Computed values

Within r²SCAN, MoNi3Pt [P-1, triclinic] is found to have an average partial charge on molybdenum by Bader partitioning of 0.77 e, an average partial charge on nickel by Bader partitioning of 0.00 e and an average partial charge on platinum by Bader partitioning of -0.76 e.
Within r2SCAN+U, Tl2MgCr3F12 [R-3m] is found to have an average partial charge on thallium by Bader partitioning of 0.91 e, an average partial charge on magnesium by Bader partitioning of 1.80 e, an average partial charge on chromium by Bader partitioning of 1.94 e and an average partial charge on fluorine by Bader partitioning of -0.79 e.